Formula, System, Theory, Remark, Result
low-density amorphous structure of InGaZnO4 at 4.75 grams per cubic centimetre, O atom (of those within 4 Å) whose 1s level changes most at an O vacancy (charge 0), r2SCAN with a full core hole, such values missed their lab check; a learned potential made the glass; some sites aren't minima in HSE06; some sites include a lasting rearrangement of the glass, "variability (1 SD) of the shift in the intensity-weighted mean energy of the O K-edge absorption across 32 sites 0.19 eV; mean O K-edge XAS centroid shift for the 5 sites bonded to 2 In and 1 Ga, relative to the same atom in the defect-free structure 0.11 eV; mean O K-edge XAS centroid shift for the 5 sites bonded to 2 In and 1 Zn, relative to the same atom in the defect-free structure 0.08 eV; averaged shift in the mean absorption energy of the O K edge relative to the same atom without the defect, 6 sites bonded to 1 In, 1 Ga and 1 Zn -0.04 eV"
a-In–Ga–Zn–O with cation ratio In:Ga:Zn = 2:1:2, hydroxyl's O at interstitial H (charge +1), r2SCAN with half a core hole, such values missed their lab check; a learned potential made the glass; some sites aren't minima in HSE06; some sites include a lasting rearrangement of the glass, "variability (1 SD) of the shift in the intensity-weighted mean energy of the O K-edge absorption across 28 sites 0.24 eV; ΔE_centroid(O K-edge), defect minus pristine at the same atom, mean of 4 sites bonded to 2 In 1.44 eV; mean O K-edge XAS centroid shift for the 3 sites bonded to 2 In and 1 Ga, relative to the same atom in the defect-free structure 1.59 eV; mean O K-edge XAS centroid shift for the 6 sites bonded to 2 In and 1 Zn, relative to the same atom in the defect-free structure 1.63 eV; mean O K-edge XAS centroid shift for the 4 sites bonded to 1 In and 1 Zn, relative to the same atom in the defect-free structure 1.37 eV; mean O K-edge XAS centroid shift for the 4 sites bonded to 1 In and 2 Zn, relative to the same atom in the defect-free structure 1.21 eV"
a-GaZnO (Ga:Zn = 5:1), hydroxyl's O at interstitial H (charge +1), r2SCAN with half a core hole, such values missed their lab check; a learned potential made the glass; some sites include a lasting rearrangement of the glass, "variability (1 SD) of the shift in the intensity-weighted mean energy of the O K-edge absorption across 33 sites 0.28 eV; ΔE_centroid(O K-edge), defect minus pristine at the same atom, mean of 24 sites bonded to 2 Ga 1.46 eV; mean O K-edge XAS centroid shift for the 3 sites bonded to 2 Ga and 1 Zn, relative to the same atom in the defect-free structure 1.00 eV; mean O K-edge XAS centroid shift for the 4 sites bonded to 1 Ga and 1 Zn, relative to the same atom in the defect-free structure 1.26 eV"
a-In–Ga–Zn–O with cation ratio In:Ga:Zn = 2:1:1, O atom (of those within 4 Å) whose 1s level changes most at an O vacancy (charge 0), LAK with a full core hole on r2SCAN geometries, such values missed their lab check; a learned potential made the glass; some sites may ionize in a larger cell; some sites include a lasting rearrangement of the glass, "variability (1 SD) of the shift in the intensity-weighted mean energy of the O K-edge absorption across 33 sites 0.20 eV; mean O K-edge XAS centroid shift for the 4 sites bonded to 2 In and 1 Ga, relative to the same atom in the defect-free structure 0.11 eV; averaged shift in the mean absorption energy of the O K edge relative to the same atom without the defect, 6 sites bonded to 2 In, 1 Ga and 1 Zn -0.10 eV; ΔE_centroid(O K-edge), defect minus pristine at the same atom, mean of 3 sites bonded to 3 In 0.01 eV; mean O K-edge XAS centroid shift for the 3 sites bonded to 3 In and 1 Zn, relative to the same atom in the defect-free structure -0.22 eV"
a-In–Ga–Zn–O with cation ratio In:Ga:Zn = 1:1:2, O atom (of those within 4 Å) whose 1s level changes most at an O vacancy (charge 0), r2SCAN with a full core hole, such values missed their lab check; a learned potential made the glass; some sites may ionize in a larger cell; some sites aren't minima in HSE06; some sites include a lasting rearrangement of the glass, "variability (1 SD) of the shift in the intensity-weighted mean energy of the O K-edge absorption across 32 sites 0.24 eV; mean O K-edge XAS centroid shift for the 4 sites bonded to 2 Ga and 1 Zn, relative to the same atom in the defect-free structure 0.22 eV; mean O K-edge XAS centroid shift for the 3 sites bonded to 1 Ga and 3 Zn, relative to the same atom in the defect-free structure -0.15 eV; averaged shift in the mean absorption energy of the O K edge relative to the same atom without the defect, 3 sites bonded to 1 In, 1 Ga and 1 Zn 0.15 eV; averaged shift in the mean absorption energy of the O K edge relative to the same atom without the defect, 7 sites bonded to 1 In, 1 Ga and 2 Zn -0.11 eV; mean O K-edge XAS centroid shift for the 3 sites bonded to 1 In and 3 Zn, relative to the same atom in the defect-free structure 0.08 eV"